Simulation summary

## As3 Cd2 P1 Si2 (C2)
TASK results
calculated excess of the least direct gap over the band gap in TASK: 0.00 eV

## MgZn3O4 (R3m)
TASK results
calculated excess of the least direct gap over the band gap in TASK: 0.00 eV